Simulation summary

crystal, system, method, remark, result
adsorbate-free Mo (110) facet, "S atom (bonded to H and C, and to 2 Mo of the surface) of intact adsorbed EtSH, adsorbate coverage of 0.89 per nm²", PBEsol ΔSCF on r2SCAN+rVV10 geometries, "its lab check passed, but had no case like this; at best metastable, as a reacted form is lower", binding energy Eb of the sulfur 2p3/2 level with respect to the Fermi energy after calibration to one experimental line 164.00 eV
bare Ru(0001), "S atom (in C4H9S; bonded to C, and to 3 Ru of the surface) of reacted BuSH (split into C4H9S (on Ru) and H (on Ru)), coverage 0.99 per nm²", r2SCAN ΔSCF on r2SCAN+rVV10 geometries, "its lab check passed, but had no case like this; other products may be lower", binding energy Eb of the sulfur 2p3/2 level with respect to the Fermi energy after calibration to one experimental line 162.75 eV
bare alpha-Al2O3 (0001), "S atom (bonded to H and C, and to Al of the surface) of intact adsorbed EtSH, adsorbate coverage of 0.73 per nm²", PBEsol ΔSCF on r2SCAN+rVV10 geometries, "its lab check passed, but had no case like this", S 2p3/2 XPS peak position on a binding-energy scale zeroed at the adsorbate-free surface's vacuum level and calibrated with one measured line 169.87 eV
bare (110) face of NiAl, "S atom (in OS; bonded to O, and to Ni and Al of the surface) of reacted SOCl2 (split into OS (on Al and Ni) and 2 × Cl (on Al and Ni)), adsorbate coverage of 1.08 per nm²", PBEsol ΔSCF on r2SCAN+rVV10 geometries, "its lab check passed, but had no case like this; other products may be lower", binding energy Eb of the sulfur 2p3/2 level with respect to the Fermi energy after calibration to one experimental line 162.70 eV
"CoSi2(111) without adsorbates, its outer trilayer consisting of one Co plane between two Si planes", "S atom (in FS; bonded to F, and to Si and Co of the surface) of reacted SF4 (split into FS (on Co and Si) and 3 × F (on Si)), adsorbate coverage of 0.91 per nm²", PBEsol ΔSCF on r2SCAN+rVV10 geometries, "its lab check passed, but had no case like this; other products may be lower", binding energy Eb of the sulfur 2p3/2 level with respect to the Fermi energy after calibration to one experimental line 163.17 eV
hydroxylated m-HfO2(-111) slab with 2.3 singly coordinated and 2.3 bridge-bonded OH groups per nm² of surface, "S atom (bonded to 2 H, and to Hf of the surface; donating an H bond to O) of intact adsorbed H2S, adsorbate coverage of 0.76 per nm²", PBEsol ΔSCF on r2SCAN+rVV10 geometries, "its lab check passed, but had no case like this", S 2p3/2 XPS peak position on a binding-energy scale zeroed at the adsorbate-free surface's vacuum level and calibrated with one measured line 168.34 eV
adsorbate-free Rh (111) facet, "S atom (in C2H5S; bonded to C, and to 3 Rh of the surface) of reacted EtSH (split into C2H5S (on Rh) and H (on Rh)), adsorbate coverage of 1.01 per nm²", r2SCAN ΔSCF on r2SCAN+rVV10 geometries, "its lab check passed, but had no case like this; other products may be lower", binding energy Eb of the sulfur 2p3/2 level with respect to the Fermi energy after calibration to one experimental line 162.87 eV
"dried amorphous SiO2, with strained, exposed Si and 1.4 free OH per nm²", "S atom (bonded to H and C, and to Si of the surface) of intact adsorbed PhSH, coverage 0.69 per nm²", HSE06 ΔSCF on r2SCAN+rVV10 geometries, "its lab check passed, but had no case like this; one small patch, and a learned potential made the glass; the surface is metastable, as it has a lower form", S 2p3/2 XPS peak position on a binding-energy scale zeroed at the adsorbate-free surface's vacuum level and calibrated with one measured line 170.96 eV
bare (110) face of RuAl, "S atom (bonded to O and Cl, and to Al of the surface) of intact adsorbed SOCl2, adsorbate coverage of 1.00 per nm²", r2SCAN ΔSCF on r2SCAN+rVV10 geometries, "its lab check passed, but had no case like this; partly dissociated, with a bond stretched by over 18%; at best metastable, as a reacted form is lower", binding energy Eb of the sulfur 2p3/2 level with respect to the Fermi energy after calibration to one experimental line 162.91 eV
bare TiN(100), "S atom (bonded to 3 O and C) of intact adsorbed MeSO3H, coverage 0.86 per nm²", RPBE ΔSCF on r2SCAN+rVV10 geometries, "its lab check passed, but had no case like this; at best metastable, as a reacted form is lower", binding energy Eb of the sulfur 2p3/2 level with respect to the Fermi energy after calibration to one experimental line 169.44 eV
bare W(110), "S atom (bonded to H and C, and to 2 W of the surface) of intact adsorbed HexSH, coverage 0.88 per nm²", r2SCAN ΔSCF on r2SCAN+rVV10 geometries, "its lab check passed, but had no case like this; at best metastable, as a reacted form is lower", binding energy Eb of the sulfur 2p3/2 level with respect to the Fermi energy after calibration to one experimental line 164.10 eV